First-principles data

Formula & Symmetry & Theory & Volume [Å³ per atom] \\
\hline
Ni8ZnGe2 & Immm, no. 71 & r2SCAN meta-GGA & 11.5 \\
Sr4CmTi5O15 & C2/m, no. 12 & r2SCAN+U & 11.9 \\
Ba2CaCoFe2F14 & C2/c, no. 15 & r2SCAN+U & 13.6 \\
CaCuSeF & P4/nmm, no. 129 & r2SCAN meta-GGA & 16.3 \\
CaMnO3 & I4/mmm, no. 139 & r2SCAN+U & 10.3 \\
Ni2ZnP2 & C2/m & r2SCAN meta-GGA & 13.0 \\
PrRhGe3 & I4mm, no. 107 & r2SCAN meta-GGA & 19.6 \\
K2PdPuO6 & I4/mmm & r2SCAN meta-GGA & 15.2 \\
Ti4Rh5Al & P4/mmm, no. 123 & r2SCAN meta-GGA & 14.4 \\
YNb4S8 & P6_3/mmc, no. 194 & r2SCAN meta-GGA & 20.7 \\
Rh3Ge2 & Cmcm, no. 63 & r2SCAN meta-GGA & 14.6 \\
LiCePa2Se4 & P2/m, no. 10 & r2SCAN meta-GGA & 24.8 \\